{"formula": "fergusonite YNbO4", "case": "+1.12% shear strain between [100] and [010]", "xc": "PET-MAD-S 1.6 (machine-learned potential)", "strain energy per atom [meV atom⁻¹]": 0.292, "shear stress [GPa]": 0.645}